Calculated properties

MACE-MPA-0 (machine-learned potential) run on HfCr2N (space group P4/nmm) finished: elastic constant C44 = 55.00 GPa, Poisson's ratio (Hill average) = 0.324